First-principles data

ZnIn2TiO6 (space group R3), -1.5% uniaxial deformation along [0001] by r2SCAN meta-GGA -> static εr 19.7
Cs2SrZn2Se4 (space group C2/m) by GGA-PBEsol -> static εr 10.3
LuSbO4 (space group C2/c) by GGA-PBEsol -> static εr 15.1
Sr2TaNbF14 (space group Pm) by GGA-PBEsol -> static εr 9.8
CsNaLiTaS4 (space group I-4), pressure: 3 GPa by r2SCAN meta-GGA -> static εr 7.2
CsAgMgTe2 (space group I-4m2) by r2SCAN meta-GGA -> static εr 9.6
KLiO (space group P4/nmm) by GGA-PBEsol -> static εr 9.7
In3Ga4P7 (space group R3m) by GGA-PBEsol (remark: doubtful) -> static εr 13.7
ZrTiPt2Si2 (space group P-4m2), -0.8% biaxial strain in the (100) plane by GGA-PBEsol (remark: doubtful) -> static εr 21.8
Ba4Hf3SnO12 (space group P4/mmm) by r2SCAN meta-GGA -> static εr 30.5
Al2O3 (space group Pbcn) by GGA-PBEsol -> static εr 12.2 [experiment: Al2O3 (α, R-3c): static permittivity = 9.7]
K2LiScI2Br4 (space group I4/m), +1.5% biaxial strain parallel to (110), zero out-of-plane strain by GGA-PBEsol -> static εr 14.4
Cs2Rb2BeAsP (space group R3m), +0.75% (0001) biaxial strain by r2SCAN+D3(BJ)-ATM -> static εr 8.3
Ag2InBS4 (space group I-4), +3% biaxial strain parallel to (001), zero out-of-plane strain by GGA-PBEsol (remark: doubtful) -> static εr 12.2
BaYAgSSe2 (space group Cmcm) by GGA-PBEsol -> static εr 16.3
Cs2LiAuF6 (space group I4/mmm) by GGA-PBEsol -> static εr 12.1